formula, space group, case, functional, energy relative to the P1 order with 71% unlike pairs [meV/atom]
Ag2SnGeSi2P6, P1, P1 order with 43% unlike pairs, r²SCAN, -2.962